PBEsol predicts that monoclinic O6Ta2Zn [C2, monoclinic] has an average distance d_avg from Ta to the 2 nearest atoms of 1.845 angstrom.